Simulation summary

formula & case & method & remark & energy to release H to an interstitial site 5.3 Å into amorphous In₃GaZn₂O₈, Fermi level at the VBM of amorphous In₃GaZn₂O₈ [eV] & binding energy relative to interstitial H 5.3 Å into amorphous In₃GaZn₂O₈, bound positive, midgap Fermi level of amorphous In₃GaZn₂O₈ [eV] & E_bind (> 0 if bound) relative to interstitial H 5.3 Å into amorphous In₃GaZn₂O₈, E_F at CBM (a-In₃GaZn₂O₈) [eV] \\
\hline
Si_In + H near the interface of amorphous Al₂O₃ on amorphous In₃GaZn₂O₈ & 2.3 Å from interface 1 on the amorphous In₃GaZn₂O₈ side & HSE06 hybrid DFT & one site in one model; includes a wider rearrangement of the stack; not checked against measurements & -0.44 & -0.44 & -0.44 \\